Calculated properties

Task: estimate the PBEsol result for Fr4HgP2 [No. 166].
Answer: bulk modulus 14 GPa

Task: estimate the PBEsol result for LiC2S2 [No. 12].
Answer: bulk modulus 19 GPa

Task: estimate the r2SCAN result for copper niobium sulfide (Cu3NbS4) [No. 121].
Answer: bulk modulus 85 GPa

Task: estimate the PET-OMAD-S (machine-learned potential) result for RbNa2Li3P2 [R-3m].
Answer: bulk modulus 21 GPa

Task: estimate the PBEsol result for NbV4Ir [No. 216].
Answer: bulk modulus 225 GPa

Q: What does PET-OMat-S (machine-learned potential) give for Ti2Nb2NiAl7 [No. 44]?
A: The bulk modulus is 122 GPa.

Task: estimate the SevenNet-l3i5 (machine-learned potential) result for MgCoCuZn [No. 47].
Answer: bulk modulus 110 GPa

Q: What does HSE06 give for LaOs2Hg2C [No. 123]?
A: The bulk modulus is 172 GPa.